Calculated properties

* Cd$_6$SSe$_2$Te$_3$ (P$\bar{4}$m2, #115), neutral Cd-on-Te antisite defect (Cd$_{Te}$) (site 1 of 2), simulation box of 24 atoms: AM05 net spin magnetization integrated over the cell 0.004 μ_B, maximum local spin moment 0.000 μ_B
* Mg$_8$C$_8$GeN$_{15}$ (C2/m, #12), far configuration: TM net spin magnetization integrated over the cell 2 μ_B, maximum local spin moment 0.287 μ_B
* H$_4$FeNBr$_3$ (P6$_3$, #173), C dopant on a N site (C$_{N}$), site fraction 1/4: r2SCAN meta-GGA net spin magnetization integrated over the cell 17 μ_B, maximum local spin moment 3.769 μ_B
* Mo3S2SeTe3 (Cm), Fe substituting for Mo (next to 1 S, 2 Se and 3 Te), 1 in 15: HSEsol net spin magnetization integrated over the cell 2 μ_B, maximum local spin moment 2.981 μ_B
* α-PbO2-type SnO2 (Pbcn), Ca substituting for Sn, 1 in 8: r2SCAN+rVV10 net spin magnetization integrated over the cell 2 μ_B, maximum local spin moment 0.524 μ_B
* NiCN$_2$ (nickel cyanamide) (Cmcm, #63), neutral C-on-N antisite defect (C$_{N}$), simulation box of 32 atoms: BEEF-vdW (remark: doubtful: the moment doesn't fit the electron count, so bands are partly filled on this k-mesh) net spin magnetization integrated over the cell 0.746 μ_B, maximum local spin moment 1.155 μ_B
* V$_3$CrSe$_8$ (R$\bar{3}$m, #166), P dopant on a Se site (P$_{Se}$) (next to 1 Cr and 2 V), site fraction 1/16: HISS net spin magnetization integrated over the cell 12.48 μ_B, maximum local spin moment 3.065 μ_B
* RhCoNi$_4$Al$_6$ (Pmm2, #25), neutral Ni-site vacancy (V$_{Ni}$) (site 4 of 4), simulation box of 24 atoms: r2SCAN meta-GGA (remark: doubtful) net spin magnetization integrated over the cell 2.245 μ_B
* Na$_2$HOBr (P2$_1$/m, #11), neutral Na-site vacancy (V$_{Na}$) (4-fold site), simulation box of 30 atoms: r2SCAN+D4 (remark: doubtful: the moment doesn't fit the electron count, so bands are partly filled on this k-mesh) net spin magnetization integrated over the cell 0.669 μ_B, maximum local spin moment 0.120 μ_B
* Hf3PtSe8 (C2/m), neutral Se vacancy (site 3 of 4), 36-atom cell: DFT (PBEsol) (remark: doubtful) net spin magnetization integrated over the cell 0.000 μ_B
* Mn$_5$Fe$_3$ (Cmmm, #65), neutral Fe-site vacancy (V$_{Fe}$) (next to 4 Fe and 8 Mn), simulation box of 32 atoms: HSEsol (remark: doubtful: the result may owe much to the strain of another method's geometry) net spin magnetization integrated over the cell 107.3 μ_B, maximum local spin moment 3.837 μ_B
* SrSiO3 (Pm-3m), Nb substituting for Si, 25% Nb: DFT (PBEsol) net spin magnetization integrated over the cell 1 μ_B, maximum local spin moment 0.505 μ_B
* MnO2 (Pnnm), neutral O vacancy, 24-atom cell: HISS net spin magnetization integrated over the cell 0.000 μ_B, maximum local spin moment 3.320 μ_B
* AsOF (P21), neutral As vacancy, 36-atom cell: rVV10 net spin magnetization integrated over the cell 1 μ_B, maximum local spin moment 0.205 μ_B
* BaPbF$_6$ (barium hexafluoroplumbate(IV)) (R$\bar{3}$m, #166), neutral H at an interstitial site (H$_{i}$), simulation box of 24 atoms: TASK net spin magnetization integrated over the cell 1 μ_B, maximum local spin moment 0.363 μ_B
* In8As3Sb5 (R3m), neutral In vacancy (site 6 of 8), 48-atom cell: DFT-LDA (remark: doubtful) net spin magnetization integrated over the cell 0.375 μ_B, maximum local spin moment 0.071 μ_B
* SrNb$_2$V$_2$O$_{11}$ (Cm, #8), Hf dopant on a vanadium site (Hf$_{V}$) (site 1 of 2), site fraction 1/4: vdW-DF2 net spin magnetization integrated over the cell 1 μ_B, maximum local spin moment 0.738 μ_B
* CaZn$_3$F$_8$ (Cm, #8), neutral Zn-site vacancy (V$_{Zn}$) (site 1 of 3), simulation box of 36 atoms: r2SCAN meta-GGA (remark: doubtful: two programs disagree under PBEsol) net spin magnetization integrated over the cell 2 μ_B
* CaLaFeSnO$_6$ (Pc, #7), Cl dopant on an O site (Cl$_{O}$) (site 6 of 6), site fraction 1/24: DFT (PBEsol) (remark: not the ground state) net spin magnetization integrated over the cell 19 μ_B, maximum local spin moment 3.814 μ_B
* K$_5$PdO$_2$Br (P4/mmm, #123), Sr dopant on a K site (Sr$_{K}$) (10-fold site), site fraction 1/20: r2SCAN+rVV10 (remark: doubtful: the moment doesn't fit the electron count, so bands are partly filled on this k-mesh) net spin magnetization integrated over the cell 0.832 μ_B, maximum local spin moment 0.010 μ_B
* HgSe (mercuric selenide) (P4$_2$/mnm, #136), Ag dopant on a Hg site (Ag$_{Hg}$), site fraction 1/16: DFT (PBEsol) (remark: doubtful) net spin magnetization integrated over the cell 0.412 μ_B, maximum local spin moment 0.041 μ_B
* Zn$_2$Si$_2$As$_3$Sb (C2, #5), Ge dopant on a Sb site (Ge$_{Sb}$), site fraction 1/4: DSH (remark: doubtful) net spin magnetization integrated over the cell 0.500 μ_B, maximum local spin moment 0.030 μ_B
* MgSc2SnO6 (R3), Ag substituting for Mg, 1 in 4: DFT (PBEsol) net spin magnetization integrated over the cell 1 μ_B, maximum local spin moment 0.418 μ_B
* scheelite-type LuVO4 (I41/a), Er substituting for V, 1 in 4: TM net spin magnetization integrated over the cell 3.03 μ_B, maximum local spin moment 3.082 μ_B